Calculated properties

Task: estimate the DFT-HSE06 result for Hf₄LiCu (#65).
Answer: mean atomic volume 19.5 Å^3/atom

Q: What does DFT-PBEsol give for NbW (#65) (at 5 GPa)?
A: The mean atomic volume is 16.1 Å^3/atom.

Q: What does vdW-DF-C09 give for K2MgCdAs2 (P-4m2)?
A: The mean atomic volume is 26.3 Å^3/atom.

Task: estimate the PBEsol+D3(BJ) result for dinitrogen monoxide (N₂O) (#62) (at 4 GPa).
Answer: mean atomic volume 11.7 Å^3/atom

Q: What does DFT-PBEsol give for Hg₇Se₃Te₄ (#160)?
A: The mean atomic volume is 32.0 Å^3/atom.

Task: estimate the mBEEF result for BaSc₂Ag₃ (#123).
Answer: mean atomic volume 23.8 Å^3/atom

Q: What does PET-OMAD-S (machine-learned potential) give for Ca₄Pd₄ZnAg (#12)?
A: The mean atomic volume is 20.9 Å^3/atom.

Task: estimate the PET-OMat-S (machine-learned potential) result for V₂Al₂Zn (#2).
Answer: mean atomic volume 14.5 Å^3/atom